First-principles data

An Al atom (in C4H10AlO; bonded to O and C, and to 3 O of the surface) of the adsorbed product of the step O-H* + AlMe2(OiPr) → O-AlMe(OiPr)* + CH4 on hydroxylated α-Al2O3 (0001) facet with bridge-bonded OH at a surface concentration of 15.3/nm² (coverage 0.73 per nm²) was studied in HSE06 ΔSCF on r2SCAN+rVV10 geometries (remark: its lab check passed, but had no case like this; its calibration, in a metal, may not carry over; the product may have lower forms), where its Al 2p3/2 binding energy (referenced to the vacuum level of the adsorbate-free surface, calibrated to one measured line) equals 77.47 eV.